Calculated properties

## diamond(111) surface with a full monolayer of H, one per top C atom, etch step (*C)3CH + NF2(g) → (*C)3C• + NHF2(g) (NF2• taking H), supercell cross-section 0.88 nm²
r2SCAN+rVV10 results
N-H distance at the transition state (a bond that the reaction forms): 1.21 Å
scissile C–H bond length in the transition structure: 1.51 Å
lower limit of the transition-state imaginary vibrational frequency: 1252 cm⁻¹